Calculations on Nb6Cr (C2/m) with vdW-DF-cx yield a cell volume per atom of 16.8 Å3/atom.
With r2SCAN meta-GGA, we obtain for Ga3Al2PAs4 (R3m) (uniaxially strained by -2.4% along [11-20]) a cell volume per atom of 22.0 Å3/atom.